{"compound": "ScRe2O6", "space_group": "P21/c", "system": "r2SCAN structure, axes b < c < a", "method": "HSE06 + Boltzmann transport with a constant relaxation time", "remark": "the same calculation in r2SCAN missed its lab check on Hall coefficients for a constant mean free path; so anisotropic that a polycrystal's value can lie far from the mean; numerically unsure, as it hardly conducts in one direction", "direction-averaged ordinary low-field Hall coefficient RH at 295 K (negative for electrons) [×10⁻¹⁰ m³/C]": -5.91}
{"compound": "adsorbed SiCl₃N(CH₃)₂ on the Si-terminated (011) facet of IrSi (axes chosen so that b < a < c)", "method": "rev-vdW-DF2", "shortest N–Si bond length between adsorbate and surface [angstrom]": 2.15, "carbon–nitrogen bond length in the adsorbate [angstrom]": 1.50, "nitrogen–silicon bond length in the adsorbate [angstrom]": 1.80, "max. Si-Cl bond length (adsorbate) [angstrom]": 2.05}